First-principles data

compound & symmetry & case & method & result \\
\hline
NiCo$_2$SiGe & P$\bar{6}$m2, hexagonal & -1.5% biaxial strain in the (0001) plane & LDA & N(E) within ~0.2 eV of E$_F$ 0.825 states/eV per atom \\
SrCaO2 & R-3m & -1.2% uniaxial strain along [0001] & r2SCAN & effective mass of electrons 0.54 m_e \\